{"formula": "low-cristobalite SiO2 (101) facet terminated by single silanols at 4.9/nm²", "case": "C atom (in C10H23MoN3; bonded to 3 H and C; one of 6 alike) of the adsorbed product of the step O-Mo(NtBu)2(NMe2)* + O → O-Mo(NtBu)2(NMeCH2)* + OH (earlier: Mo(NtBu)2(NMe2)2 binds at O-H and loses NMe2 as HNMe2), coverage = 0.61/nm2", "xc": "r²SCAN+rVV10", "remark": "the product may have lower forms", "d(C–H) [Å]": 1.09, "d(C–C) [Å]": 1.53, "height z (z = 0 at the top heavy atom of the adsorbate-free surface) [Å]": 1.9}